Calculated properties

compound & system & theory & remark & log10 of the bimolecular rate constant in cm³/(molecule·s) at 100 °C (high-pressure limit) & log10 of the bimolecular rate constant in cm³/(molecule·s) at 200 °C (high-pressure limit) & log10 of the bimolecular rate constant in cm³/(molecule·s) at 300 °C (high-pressure limit) & log10 of the bimolecular rate constant in cm³/(molecule·s) at 400 °C (high-pressure limit) \\
\hline
the gas-phase silylation RhCl(PF3)2 + SiH2Cl2 → Rh(SiHCl2)(PF3)2 + HCl & - & transition-state theory with Eckart tunneling on r2SCAN-D4//ωB97X-D3(BJ) & not checked against measurements; overstated, as the saddle lies below the reactants & -14.7 & -13.9 & -13.6 & -13.6 \\
the gas-phase reaction MoF6 + Si(CH3)(OSiH3)3 → Mo(CH3)F5 + SiF(OSiH3)3 & second reactant: a molecular model of a methyl; surface modeled: a low-k organosilicate & transition-state theory with Eckart tunneling on ωB97M-V//ωB97X-D3(BJ) & not checked against measurements & -43.6 & -37.8 & -34.0 & -31.3 \\
the gas-phase oxidative addition PtCl2(CO)2 + H2O → PtH(OH)Cl2(CO)2 & - & transition-state theory with Eckart tunneling on ωB97M-V//ωB97X-D3(BJ) & this method missed its lab check on rates; may be far slower at low pressure & -50.8 & -42.9 & -37.8 & -34.1 \\
addition reaction OsO$_4$ + HCl → OsO$_3$(OH)Cl in the gas phase & - & transition-state theory with Eckart tunneling on ωB97M-V//ωB97X-D3(BJ) & not checked against measurements; may be far slower at low pressure & -25.6 & -22.9 & -21.0 & -19.7 \\
exchange reaction Al(CH$_3$)$_3$(g) + Si$_2$H$_6$(g) → AlH(CH$_3$)$_2$(g) + CH$_3$SiH$_2$SiH$_3$(g) & - & transition-state theory with Eckart tunneling on CCSD(T)//ωB97X-D3(BJ) & not checked against measurements & -28.2 & -25.3 & -23.4 & -22.1 \\
TiCl$_4$ + SiH$_4$ → Ti(SiH$_3$)Cl$_3$ + HCl (silylation, gas phase) & - & transition-state theory with Eckart tunneling on ωB97M-V//ωB97X-D3(BJ) & not checked against measurements & -39.6 & -33.8 & -30.0 & -27.3 \\
gas-phase silylation Cu(iPr-amd) + Si2H6 → Cu(SiH3) + SiH3N(C(CH3)(NCH(CH3)2))(CH(CH3)2) & iPr-amd: N,N'-diisopropylacetamidinate & transition-state theory with Eckart tunneling on PW6B95-D3(BJ)//ωB97X-D3(BJ) & not checked against measurements; overstated, as the saddle lies below the reactants & -10.0 & -11.0 & -11.8 & -12.3 \\
gas-phase ligand exchange Ru(C2H5)Cp(CO)2 + SiCl4 → RuCpCl(CO)2 + SiCl3CH2CH3 & - & transition-state theory with Eckart tunneling on PW6B95-D3(BJ)//ωB97X-D3(BJ) & not checked against measurements; part of the path wasn't followed, so the barrier may be higher & -34.3 & -30.3 & -27.7 & -25.9 \\
exchange reaction SiCl(CH$_3$)$_3$(g) + BH$_3$(g) → SiH(CH$_3$)$_3$(g) + BH$_2$Cl(g) & - & transition-state theory with Eckart tunneling on PBE0-D3(BJ)//ωB97X-D3(BJ) & not checked against measurements & -18.4 & -17.4 & -16.6 & -16.1 \\
formation of Al(SiH$_2$Cl)(CH$_3$)$_2$ from Al(CH$_3$)$_2$Cl and SiH$_2$ via gas-phase insertion & - & transition-state theory with Eckart tunneling on ωB97M-V//ωB97X-D3(BJ) & this method missed its lab check on rates; in ωB97M-V at 300 °C it's limited by collisions, so only an upper bound; overstated, as the saddle lies below the reactants; may be far slower at low pressure & -9.3 & -9.3 & -9.2 & -9.2 \\
gas-phase protolysis Co(acac)2 + HCOOH → Co(HCOO)(acac) + Hacac & Hacac: acetylacetone (enol), acac: acetylacetonate & transition-state theory with Eckart tunneling on PBE0-D3(BJ)//ωB97X-D3(BJ) & the same calculation in ωB97M-V missed its lab check on rates; overstated, as the saddle lies below the reactants & -13.9 & -13.9 & -14.0 & -14.0 \\
gas-phase oxidative addition Pt(CH3)2(cod) + SiH2Cl2 → PtH(SiHCl2)(CH3)2(cod) & cod: 1,5-cyclooctadiene & transition-state theory with Eckart tunneling on PW6B95-D3(BJ)//ωB97X-D3(BJ) & the same calculation in ωB97M-V missed its lab check on rates; may be far slower at low pressure & -23.0 & -21.6 & -20.6 & -19.9 \\